Calculated properties

Q: What does revTPSS give for Sn at the Sb position in B3 aluminium antimonide (1 out of 16) (remark: doubtful: it includes the strain energy of another functional's geometry)?
A: The energy of substitution is 1.1 eV.